{"formula": "bare Cu(111) surface", "case": "ordered monolayer of the sulfonic acid C18H38O3S (R-SO3H → RSO3* + ½ H2, R = octadecyl), 4.55 molecules per nm², 1 per cell", "xc": "rev-vdW-DF2", "remark": "not checked against measurements", "grafting energy per molecule from the vapour onto the ungrafted surface (favourable when negative) [eV]": -2.43, "reaction energy per unit area relative to the uncoated surface and gas-phase molecules (negative = favorable) [eV/nm²]": -11.1, "WF of the uncoated surface [eV]": 5.08}